## Cs2OsBr6 (space group Fm-3m)
HSEsol results
net spin moment: 0.22 μ_B/atom

## cobalt nickel germanide Co3NiGe2 (space group Pm, No. 6), applied [100]–[010] shear of +4.5%
vdW-DF-cx results
net spin moment: 0.18 μ_B/atom

## iron lithium selenide Fe3Li3Se4 (space group Cm, No. 8)
PBE results
remark: not the ground state
net spin moment: 1.07 μ_B/atom

## Rb2LiFeF6 (space group R-3m)
PBE+U results
net spin moment: 0.50 μ_B/atom